First-principles data

* PH₃* on Si-terminated CoSi₂(111): detailed balance with unit sticking on RPBE//rev-vdW-DF2 (remark: the same calculation in rev-vdW-DF2 missed its lab check on binding energies) log10 of the desorption rate constant in s⁻¹ at 200 °C 9.7, log10 of the desorption rate constant in s⁻¹ at 300 °C 10.9, log10 of the desorption rate constant in s⁻¹ at 400 °C 11.7
* HCHO adsorbed on Ir(111): detailed balance with unit sticking on optB88-vdW//rev-vdW-DF2 (remark: the same calculation in rev-vdW-DF2 missed its lab check on binding energies; some starts fell apart, so it may be short-lived) log10 of the desorption rate constant in s⁻¹ at 200 °C 7.5, log10 of the desorption rate constant in s⁻¹ at 300 °C 9.2, log10 of the desorption rate constant in s⁻¹ at 400 °C 10.4
* AlH2Cl adsorbed on Al-terminated Al3Ti(110): detailed balance with unit sticking on r2SCAN+rVV10//rev-vdW-DF2 (remark: the same calculation in rev-vdW-DF2 missed its lab check on binding energies) log10 of the desorption rate constant in s⁻¹ at 200 °C -5.1, log10 of the desorption rate constant in s⁻¹ at 300 °C -1.3, log10 of the desorption rate constant in s⁻¹ at 400 °C 1.4
* Al(EtCp)I2 adsorbed on Al/Ir-terminated IrAl(110): detailed balance with unit sticking on optB88-vdW//rev-vdW-DF2 (remark: the same calculation in rev-vdW-DF2 missed its lab check on binding energies) log10 of the desorption rate constant in s⁻¹ at 200 °C -16.6, log10 of the desorption rate constant in s⁻¹ at 300 °C -10.3, log10 of the desorption rate constant in s⁻¹ at 400 °C -5.9
* ZnI₂ adsorbed on the Cu(111) surface: detailed balance with unit sticking on RPBE//rev-vdW-DF2 (remark: the same calculation in rev-vdW-DF2 missed its lab check on binding energies; an adsorbate has partly split; close to its periodic image, so may depend on the cell's size; some starts fell apart, so it may be short-lived) log10 of the desorption rate constant in s⁻¹ at 200 °C 10.7, log10 of the desorption rate constant in s⁻¹ at 300 °C 11.5, log10 of the desorption rate constant in s⁻¹ at 400 °C 12.0
* SiI3N(C(CH3)(NCH3))(CH3) adsorbed on Ru/Si-terminated CsCl-type RuSi(110): detailed balance with unit sticking on optB88-vdW//rev-vdW-DF2 (remark: the same calculation in rev-vdW-DF2 missed its lab check on binding energies; a lower, chelated state may have been missed) log10 of the desorption rate constant in s⁻¹ at 200 °C 8.0, log10 of the desorption rate constant in s⁻¹ at 300 °C 10.2, log10 of the desorption rate constant in s⁻¹ at 400 °C 11.6
* SiH₄* on Si-terminated TaSi₂(10-12): detailed balance with unit sticking on rev-vdW-DF2 (remark: this method missed its lab check on binding energies; some starts fell apart, so it may be short-lived) log10 of the desorption rate constant in s⁻¹ at 200 °C 7.9, log10 of the desorption rate constant in s⁻¹ at 300 °C 9.3, log10 of the desorption rate constant in s⁻¹ at 400 °C 10.3
* CH₃NCCH₂ adsorbed on the (010) surface of ScSi with mixed Sc/Si termination (lattice parameters c < a < b): detailed balance with unit sticking on RPBE//rev-vdW-DF2 (remark: the same calculation in rev-vdW-DF2 missed its lab check on binding energies) log10 of the desorption rate constant in s⁻¹ at 200 °C 1.7, log10 of the desorption rate constant in s⁻¹ at 300 °C 4.6, log10 of the desorption rate constant in s⁻¹ at 400 °C 6.6
* CH₃/MoSi₂(10-11) (hexagonal phase, Si termination): detailed balance with unit sticking on RPBE//rev-vdW-DF2 (remark: the same calculation in rev-vdW-DF2 missed its lab check on binding energies) log10 of the desorption rate constant in s⁻¹ at 200 °C -4.3, log10 of the desorption rate constant in s⁻¹ at 300 °C -0.8, log10 of the desorption rate constant in s⁻¹ at 400 °C 1.7
* CO₂ adsorbed on the W(110) surface: detailed balance with unit sticking on optB88-vdW//rev-vdW-DF2 (remark: the same calculation in rev-vdW-DF2 missed its lab check on binding energies) log10 of the desorption rate constant in s⁻¹ at 200 °C -0.2, log10 of the desorption rate constant in s⁻¹ at 300 °C 2.7, log10 of the desorption rate constant in s⁻¹ at 400 °C 4.7
* SiHF₃ adsorbed on Si-terminated IrSi(011) (axes b < a < c): detailed balance with unit sticking on r2SCAN+rVV10//rev-vdW-DF2 (remark: the same calculation in rev-vdW-DF2 missed its lab check on binding energies) log10 of the desorption rate constant in s⁻¹ at 200 °C 12.2, log10 of the desorption rate constant in s⁻¹ at 300 °C 12.5, log10 of the desorption rate constant in s⁻¹ at 400 °C 12.8
* CH₂CCHC(CH₂)OH adsorbed on the Mo(111) surface: detailed balance with unit sticking on rev-vdW-DF2 (remark: this method missed its lab check on binding energies) log10 of the desorption rate constant in s⁻¹ at 200 °C -22.5, log10 of the desorption rate constant in s⁻¹ at 300 °C -15.1, log10 of the desorption rate constant in s⁻¹ at 400 °C -10.0
* cyclo[C(CH2CH3)CH2CH2CH2CH] adsorbed on Al-terminated RuAl(100): detailed balance with unit sticking on r2SCAN+rVV10//rev-vdW-DF2 (remark: the same calculation in rev-vdW-DF2 missed its lab check on binding energies) log10 of the desorption rate constant in s⁻¹ at 200 °C 9.6, log10 of the desorption rate constant in s⁻¹ at 300 °C 11.1, log10 of the desorption rate constant in s⁻¹ at 400 °C 12.1
* Ru(acac)3 on Ru(10-11), acac: acetylacetonate: detailed balance with unit sticking on rev-vdW-DF2 (remark: this method missed its lab check on binding energies; close to its periodic image, so may depend on the cell's size) log10 of the desorption rate constant in s⁻¹ at 200 °C -36.2, log10 of the desorption rate constant in s⁻¹ at 300 °C -25.6, log10 of the desorption rate constant in s⁻¹ at 400 °C -18.3
* CO2 adsorbed on Si-terminated Mo3Si(110): detailed balance with unit sticking on r2SCAN+rVV10//rev-vdW-DF2 (remark: the same calculation in rev-vdW-DF2 missed its lab check on binding energies) log10 of the desorption rate constant in s⁻¹ at 200 °C 11.7, log10 of the desorption rate constant in s⁻¹ at 300 °C 12.6, log10 of the desorption rate constant in s⁻¹ at 400 °C 13.1
* SiH₃I adsorbed on Si-terminated TiSi₂(111) (Strukturbericht C54): detailed balance with unit sticking on r2SCAN+rVV10//rev-vdW-DF2 (remark: the same calculation in rev-vdW-DF2 missed its lab check on binding energies; a pose with a barely broken bond is lower; some starts fell apart, so it may be short-lived) log10 of the desorption rate constant in s⁻¹ at 200 °C 12.1, log10 of the desorption rate constant in s⁻¹ at 300 °C 12.6, log10 of the desorption rate constant in s⁻¹ at 400 °C 12.9
* AlH2Cl adsorbed on Al/Sc-terminated Al3Sc(111): detailed balance with unit sticking on RPBE//rev-vdW-DF2 (remark: the same calculation in rev-vdW-DF2 missed its lab check on binding energies; some starts fell apart, so it may be short-lived) log10 of the desorption rate constant in s⁻¹ at 200 °C 4.5, log10 of the desorption rate constant in s⁻¹ at 300 °C 6.6, log10 of the desorption rate constant in s⁻¹ at 400 °C 8.0
* Al(acac)I2 adsorbed on Al-terminated θ-CuAl2(001), acac: acetylacetonate: detailed balance with unit sticking on r2SCAN+rVV10//rev-vdW-DF2 (remark: the same calculation in rev-vdW-DF2 missed its lab check on binding energies; an adsorbate has partly split) log10 of the desorption rate constant in s⁻¹ at 200 °C -4.1, log10 of the desorption rate constant in s⁻¹ at 300 °C 0.0, log10 of the desorption rate constant in s⁻¹ at 400 °C 3.0
* CO adsorbed on Ni/Si-terminated NiSi(111): detailed balance with unit sticking on r2SCAN+rVV10//rev-vdW-DF2 (remark: the same calculation in rev-vdW-DF2 missed its lab check on binding energies) log10 of the desorption rate constant in s⁻¹ at 200 °C 5.2, log10 of the desorption rate constant in s⁻¹ at 300 °C 7.0, log10 of the desorption rate constant in s⁻¹ at 400 °C 8.3
* 1,3-cyclohexadiene on the Rh(111) surface, chd: 1,3-cyclohexadiene: detailed balance with unit sticking on r2SCAN+rVV10//rev-vdW-DF2 (remark: the same calculation in rev-vdW-DF2 missed its lab check on binding energies; the slab's lower magnetic state isn't used) log10 of the desorption rate constant in s⁻¹ at 200 °C -11.5, log10 of the desorption rate constant in s⁻¹ at 300 °C -6.3, log10 of the desorption rate constant in s⁻¹ at 400 °C -2.7
* SiClI3 adsorbed on Si-terminated ZrSi2(021) (axes c < a < b): detailed balance with unit sticking on rev-vdW-DF2 (remark: this method missed its lab check on binding energies; some starts fell apart, so it may be short-lived) log10 of the desorption rate constant in s⁻¹ at 200 °C 7.4, log10 of the desorption rate constant in s⁻¹ at 300 °C 8.9, log10 of the desorption rate constant in s⁻¹ at 400 °C 9.9
* RhF₄ adsorbate on the Al/Rh-terminated RhAl(110) facet: detailed balance with unit sticking on optB88-vdW//rev-vdW-DF2 (remark: the same calculation in rev-vdW-DF2 missed its lab check on binding energies) log10 of the desorption rate constant in s⁻¹ at 200 °C -53.9, log10 of the desorption rate constant in s⁻¹ at 300 °C -41.4, log10 of the desorption rate constant in s⁻¹ at 400 °C -32.5
* HN(CH₃)₂ on Al-terminated γ-TiAl(110): detailed balance with unit sticking on RPBE//rev-vdW-DF2 (remark: the same calculation in rev-vdW-DF2 missed its lab check on binding energies) log10 of the desorption rate constant in s⁻¹ at 200 °C 11.9, log10 of the desorption rate constant in s⁻¹ at 300 °C 12.7, log10 of the desorption rate constant in s⁻¹ at 400 °C 13.3
* CH3OH adsorbed on Al-terminated Al3Ta(110): detailed balance with unit sticking on r2SCAN+rVV10//rev-vdW-DF2 (remark: the same calculation in rev-vdW-DF2 missed its lab check on binding energies) log10 of the desorption rate constant in s⁻¹ at 200 °C 8.0, log10 of the desorption rate constant in s⁻¹ at 300 °C 9.3, log10 of the desorption rate constant in s⁻¹ at 400 °C 10.2
* N₂O adsorbed on the Ni(111) surface: detailed balance with unit sticking on rev-vdW-DF2 (remark: this method missed its lab check on binding energies) log10 of the desorption rate constant in s⁻¹ at 200 °C 10.2, log10 of the desorption rate constant in s⁻¹ at 300 °C 11.3, log10 of the desorption rate constant in s⁻¹ at 400 °C 12.0
* MoH2Cp2 adsorbed on Si-terminated Mo5Si3(110): detailed balance with unit sticking on r2SCAN+rVV10//rev-vdW-DF2 (remark: the same calculation in rev-vdW-DF2 missed its lab check on binding energies) log10 of the desorption rate constant in s⁻¹ at 200 °C 0.3, log10 of the desorption rate constant in s⁻¹ at 300 °C 3.3, log10 of the desorption rate constant in s⁻¹ at 400 °C 5.4
* Co(EtCp)2 adsorbed on Co(0001): detailed balance with unit sticking on r2SCAN+rVV10//rev-vdW-DF2 (remark: the same calculation in rev-vdW-DF2 missed its lab check on binding energies) log10 of the desorption rate constant in s⁻¹ at 200 °C 0.2, log10 of the desorption rate constant in s⁻¹ at 300 °C 3.5, log10 of the desorption rate constant in s⁻¹ at 400 °C 5.8
* atomically adsorbed iodine on the silicon-terminated (210) face of HfSi (indexed with b < c < a): detailed balance with unit sticking on optB88-vdW//rev-vdW-DF2 (remark: the same calculation in rev-vdW-DF2 missed its lab check on binding energies) log10 of the desorption rate constant in s⁻¹ at 200 °C -17.4, log10 of the desorption rate constant in s⁻¹ at 300 °C -11.9, log10 of the desorption rate constant in s⁻¹ at 400 °C -8.1
* Mo/N-terminated β-Mo₂N(001) with adsorbed HF: detailed balance with unit sticking on r2SCAN+rVV10//rev-vdW-DF2 (remark: the same calculation in rev-vdW-DF2 missed its lab check on binding energies) log10 of the desorption rate constant in s⁻¹ at 200 °C 8.4, log10 of the desorption rate constant in s⁻¹ at 300 °C 9.5, log10 of the desorption rate constant in s⁻¹ at 400 °C 10.2
* CH₃CH(CH₃)NC(CH₃)NC(CH₃)CH₃ adsorbate on the Al/Ni-terminated NiAl(110) facet: detailed balance with unit sticking on optB88-vdW//rev-vdW-DF2 (remark: the same calculation in rev-vdW-DF2 missed its lab check on binding energies) log10 of the desorption rate constant in s⁻¹ at 200 °C 2.8, log10 of the desorption rate constant in s⁻¹ at 300 °C 5.9, log10 of the desorption rate constant in s⁻¹ at 400 °C 8.1
* SiClI3 adsorbed on Co/Si-terminated CoSi(100): detailed balance with unit sticking on rev-vdW-DF2 (remark: this method missed its lab check on binding energies; an adsorbate has partly split) log10 of the desorption rate constant in s⁻¹ at 200 °C -13.0, log10 of the desorption rate constant in s⁻¹ at 300 °C -7.8, log10 of the desorption rate constant in s⁻¹ at 400 °C -4.1
* RhF₆ adsorption on Si-terminated MnP-type RhSi(011), axes ordered b < a < c: detailed balance with unit sticking on RPBE//rev-vdW-DF2 (remark: the same calculation in rev-vdW-DF2 missed its lab check on binding energies) log10 of the desorption rate constant in s⁻¹ at 200 °C -41.6, log10 of the desorption rate constant in s⁻¹ at 300 °C -31.6, log10 of the desorption rate constant in s⁻¹ at 400 °C -24.7